With r2SCAN, we obtain for cleavage on the (0001) plane of Cd (P63/mmc) (cut between atomic planes 2.90 Å apart) a density of broken bonds of 39.5 per nm² and a longitudinal elastic stiffness along the plane's normal of 41 GPa.

With PBEsol, we obtain for the band of the torsion of OH bonded to Si (mixed with the C-C stretch of CH3 bonded to C; one mode per cell) at the reacting site after the step O-HfCl3* + tBuOH → O-HfCl2(OtBu)* + HCl (earlier: HfCl4 binds at O-H and loses Cl as HCl) on α-cristobalite SiO2(101) with 4.9 single silanols per nm² (1.6 nm² cell) (remark: not checked against measurements; the product may have lower forms; rough, from few k-points) an infrared intensity (per cell, summed over both in-plane directions) of 6.3 km/mol.